Simulation summary

ordered Sr0.5Ca0.5MnO3 (space group Pmc2_1) by r²SCAN+U -> density 5.19 g/cm³, energy above competing phases 40 meV/atom
Al2AgCl8 (space group C2/m) by r²SCAN+rVV10 (remark: the magnetic order is undecided) -> largest atomic moment 0.38 μB, magnetisation 0.00 T, lead of parallel spins over the best other order -1 meV per magnetic atom